Computed values

Crystal & Space group & Method & Remark & Theoretical band gap [eV] \\
\hline
Cu1 I2 Li4 N1 & Immm & PBEsol+U & - & 1.7 \\
Pt3 S2 Se4 & P-3m1 & HSE06+D3(BJ) & doubtful: it relaxed to a cell whose proportions differ from the given one's by over 8% & 0.0 \\